r²SCAN run on MgCd3Te4 [I-42m] (remark: signs depend on the cell's orientation) finished: frequency-doubling coefficient d14 = 43.1 pm/V
r²SCAN run on YBiTe₃ [R3m] (remark: signs depend on the cell's orientation) finished: frequency-doubling coefficient d33 = -229 pm/V, frequency-doubling coefficient d22 = 204 pm/V, frequency-doubling coefficient d31 = 104 pm/V
r²SCAN run on Ba₂WO₃F₄ [Cc] (remark: signs depend on the cell's orientation) finished: frequency-doubling coefficient d33 = -1.94 pm/V, frequency-doubling coefficient d32 = -1.15 pm/V, frequency-doubling coefficient d13 = 0.63 pm/V, frequency-doubling coefficient d11 = -0.53 pm/V, frequency-doubling coefficient d31 = 0.44 pm/V, frequency-doubling coefficient d12 = 0.23 pm/V
r²SCAN run on Cu₂GaAlSe₂S₂ [C2] (remark: signs depend on the cell's orientation) finished: frequency-doubling coefficient d23 = -13.0 pm/V, frequency-doubling coefficient d16 = 7.37 pm/V, frequency-doubling coefficient d22 = -5.61 pm/V, frequency-doubling coefficient d14 = -4.46 pm/V
r²SCAN run on SrSnTa2O7 [I-4m2] (remark: signs depend on the cell's orientation) finished: frequency-doubling coefficient d31 = -2.74 pm/V
r²SCAN run on Ag3ZrF7 [Cm] (remark: signs depend on the cell's orientation) finished: frequency-doubling coefficient d33 = -2.46 pm/V, frequency-doubling coefficient d13 = 1.06 pm/V, frequency-doubling coefficient d11 = 0.58 pm/V, frequency-doubling coefficient d32 = -0.54 pm/V, frequency-doubling coefficient d31 = 0.03 pm/V, frequency-doubling coefficient d12 = -0.01 pm/V
r²SCAN run on BaSi₆N₈ [Imm2] (remark: signs depend on the cell's orientation) finished: frequency-doubling coefficient d33 = -5.11 pm/V, frequency-doubling coefficient d32 = 0.77 pm/V, frequency-doubling coefficient d31 = 0.67 pm/V
r²SCAN run on NaH₆TeO₆F [R3] (remark: signs depend on the cell's orientation) finished: frequency-doubling coefficient d33 = -1.48 pm/V, frequency-doubling coefficient d22 = 0.27 pm/V, frequency-doubling coefficient d11 = -0.15 pm/V, frequency-doubling coefficient d31 = 0.15 pm/V
r²SCAN run on Ba₅OSe₄ [I4] (remark: signs depend on the cell's orientation) finished: frequency-doubling coefficient d33 = 7.29 pm/V, frequency-doubling coefficient d31 = -0.42 pm/V
r²SCAN run on In₄SnS₈ [R3m] (remark: signs depend on the cell's orientation) finished: frequency-doubling coefficient d33 = -43.2 pm/V, frequency-doubling coefficient d22 = -18.2 pm/V, frequency-doubling coefficient d31 = 14.2 pm/V
r²SCAN run on Mg₂HgCdSe₄ [I4̄2m] (remark: signs depend on the cell's orientation) finished: frequency-doubling coefficient d14 = -22.6 pm/V
r²SCAN run on MgCd₃S₄ [P4̄3m] (remark: signs depend on the cell's orientation) finished: frequency-doubling coefficient d14 = 9.38 pm/V
r²SCAN run on BaAgRhF6 [P312] (remark: signs depend on the cell's orientation) finished: frequency-doubling coefficient d22 = 1.50 pm/V
r²SCAN run on ZnInAlTe₃Se [P1] (remark: signs depend on the cell's orientation) finished: frequency-doubling coefficient d13 = -2.42 pm/V, frequency-doubling coefficient d11 = -1.66 pm/V, frequency-doubling coefficient d33 = -1.66 pm/V, frequency-doubling coefficient d16 = -0.97 pm/V
r²SCAN run on TeSO4 [Cc] (remark: signs depend on the cell's orientation) finished: frequency-doubling coefficient d11 = 5.80 pm/V, frequency-doubling coefficient d32 = 4.77 pm/V, frequency-doubling coefficient d31 = 3.82 pm/V, frequency-doubling coefficient d13 = 3.73 pm/V, frequency-doubling coefficient d12 = -0.30 pm/V, frequency-doubling coefficient d33 = 0.10 pm/V
r²SCAN run on AgAl₃As₂Se₂ [P4̄m2] (remark: signs depend on the cell's orientation) finished: frequency-doubling coefficient d31 = 13.1 pm/V
r²SCAN run on YBO₂Se [Cmc2₁] (remark: signs depend on the cell's orientation) finished: frequency-doubling coefficient d31 = 1.01 pm/V, frequency-doubling coefficient d33 = -0.87 pm/V, frequency-doubling coefficient d32 = 0.82 pm/V
r²SCAN run on monoclinic BaMo₂TeO₉ (remark: signs depend on the cell's orientation) finished: frequency-doubling coefficient d22 = -3.75 pm/V, frequency-doubling coefficient d23 = -2.72 pm/V, frequency-doubling coefficient d14 = 1.88 pm/V, frequency-doubling coefficient d16 = -1.07 pm/V
r²SCAN run on BeCdSi₂As₄ [I4̄] (remark: signs depend on the cell's orientation) finished: frequency-doubling coefficient d14 = -70.7 pm/V, frequency-doubling coefficient d31 = -8.23 pm/V
r²SCAN run on CsAlF₄ [P6̄2m] (remark: signs depend on the cell's orientation) finished: frequency-doubling coefficient d11 = 0.24 pm/V
r²SCAN run on Sc₂TeO₆ [P321] (remark: signs depend on the cell's orientation) finished: frequency-doubling coefficient d11 = -0.41 pm/V
r²SCAN run on BiGeF₅ [P1] (remark: signs depend on the cell's orientation) finished: frequency-doubling coefficient d33 = -2.07 pm/V, frequency-doubling coefficient d13 = 1.61 pm/V, frequency-doubling coefficient d14 = 0.91 pm/V, frequency-doubling coefficient d22 = 0.88 pm/V, frequency-doubling coefficient d31 = -0.73 pm/V, frequency-doubling coefficient d12 = 0.46 pm/V
r²SCAN run on CdBeTe₂ [I4̄2d] (remark: signs depend on the cell's orientation) finished: frequency-doubling coefficient d14 = 32.3 pm/V
r²SCAN run on MgAl2TeSe3 [P1] (remark: signs depend on the cell's orientation) finished: frequency-doubling coefficient d14 = 12.8 pm/V, frequency-doubling coefficient d32 = 3.91 pm/V, frequency-doubling coefficient d13 = 3.80 pm/V, frequency-doubling coefficient d11 = 3.64 pm/V, frequency-doubling coefficient d31 = -2.85 pm/V, frequency-doubling coefficient d33 = 1.61 pm/V
r²SCAN run on CsGaHP₃O₁₀ [C2] (remark: signs depend on the cell's orientation) finished: frequency-doubling coefficient d22 = 0.34 pm/V, frequency-doubling coefficient d23 = 0.30 pm/V, frequency-doubling coefficient d14 = -0.26 pm/V, frequency-doubling coefficient d16 = -0.13 pm/V
r²SCAN run on CuGaSeS [I2₁2₁2₁] (remark: signs depend on the cell's orientation) finished: frequency-doubling coefficient d14 = 32.5 pm/V
r²SCAN run on Ag₃AuS₂ [R32] (remark: signs depend on the cell's orientation) finished: frequency-doubling coefficient d11 = 28.1 pm/V
r²SCAN run on CuZn₃InS₅ [P1] (remark: signs depend on the cell's orientation) finished: frequency-doubling coefficient d12 = -0.69 pm/V, frequency-doubling coefficient d22 = -0.58 pm/V, frequency-doubling coefficient d14 = 0.14 pm/V, frequency-doubling coefficient d23 = 0.00 pm/V
r²SCAN run on K3SbS4 [I-43m] (remark: signs depend on the cell's orientation) finished: frequency-doubling coefficient d14 = 12.4 pm/V
r²SCAN run on Zn₂GeTe₄ [I4̄2m] (remark: signs depend on the cell's orientation) finished: frequency-doubling coefficient d14 = -162 pm/V
r²SCAN run on CaMg₂WO₆ [R3] (remark: signs depend on the cell's orientation) finished: frequency-doubling coefficient d33 = 3.37 pm/V, frequency-doubling coefficient d22 = -2.90 pm/V, frequency-doubling coefficient d31 = 0.50 pm/V, frequency-doubling coefficient d11 = 0.32 pm/V
r²SCAN run on Bi3InSe6 [R3m] (remark: signs depend on the cell's orientation) finished: frequency-doubling coefficient d33 = 17.4 pm/V, frequency-doubling coefficient d31 = 10.5 pm/V, frequency-doubling coefficient d22 = -6.91 pm/V